* Mn1 O3 Pa1 [R3̄c, No. 167]: r2SCAN+U magnetisation 0.63 T, spin polarisation at Fermi level -90 %